DFT results

Crystal  Space group  Case  Method  Remark  Result
WTa  Fd-3m, cubic  at the lattice parameters of WMo  PBEsol  doubtful  mean Fermi velocity 7.585 10⁵ m/s
Ca2AgSn  P4/mmm, tetragonal  -  rev-vdW-DF2  doubtful  mean Fermi velocity 7.017 10⁵ m/s
BaIrNiCu  R3m, rhombohedral  +0.8% isotropic strain within the (0001) plane  HISS  doubtful  mean Fermi velocity 6.176 10⁵ m/s
MgNbPt2  P4/mmm, tetragonal  -  PBEsol  doubtful  mean Fermi velocity 5.976 10⁵ m/s
ZnRh2Pt  I4/mmm  -  HSE06  -  mean Fermi velocity 3.017 10⁵ m/s
TaSi  Cmcm  -  LAK  doubtful  mean Fermi velocity 6.300 10⁵ m/s
MgScY  I4mm, tetragonal  -  HSE06  -  mean Fermi velocity 2.801 10⁵ m/s
PdAg3  Pm-3m, cubic  -  HSE06  -  mean Fermi velocity 10.94 10⁵ m/s
HfZr2Al  P4/mmm, tetragonal  -  HSE06  doubtful  mean Fermi velocity 3.128 10⁵ m/s
Zr2RuZn  P4/mmm  -  SCAN+rVV10  doubtful  mean Fermi velocity 3.745 10⁵ m/s
CuAg3  P-6m2  -  MS-PBEl  doubtful  mean Fermi velocity 12.14 10⁵ m/s
Hf2TiRh  P4/mmm, tetragonal  -  r2SCAN  doubtful  mean Fermi velocity 2.747 10⁵ m/s
Pd3Cu  I4/mmm, tetragonal  -  LDA  -  mean Fermi velocity 2.461 10⁵ m/s
MgPt2Zn  P4/mmm, tetragonal  -  LDA  doubtful  mean Fermi velocity 8.382 10⁵ m/s
tetrataenite (NiFe)  -  uniaxial [100] strain of +1.5%  r2SCAN  doubtful  mean Fermi velocity 4.693 10⁵ m/s
InGa  P4/mmm, tetragonal  -  AM05  doubtful  mean Fermi velocity 14.84 10⁵ m/s
AgIn3  P4/mmm, tetragonal  -  HSE06  -  mean Fermi velocity 10.87 10⁵ m/s
Ti2Rh  I4/mmm, tetragonal  -3.6% (001) biaxial strain, out-of-plane dimension fixed  PBEsol  -  mean Fermi velocity 4.940 10⁵ m/s; energy relative to the unstrained cell 55.81 meV/atom; mean in-plane stress, positive in tension -18.10 GPa
TiNbGaAl  Pmmm, orthorhombic  +1% isotropic strain within the (100) plane  HSE06  -  mean Fermi velocity 6.169 10⁵ m/s; energy relative to the unstrained cell 1.511 meV/atom; mean in-plane stress, positive in tension 1.079 GPa
PtCdAgZn  P4mm, tetragonal  -  vdW-DF3-opt2  doubtful  mean Fermi velocity 8.401 10⁵ m/s
Au2AgZn  Pm  -  HSE06  doubtful  mean Fermi velocity 11.82 10⁵ m/s
AuInAg2  P4mm, tetragonal  -  r2SCAN-L  doubtful  mean Fermi velocity 10.79 10⁵ m/s
ScInGaAl  Pmmm, orthorhombic  -  TM  doubtful  mean Fermi velocity 6.119 10⁵ m/s
Au2InSn  R3m, rhombohedral  -  LDA  doubtful  mean Fermi velocity 10.26 10⁵ m/s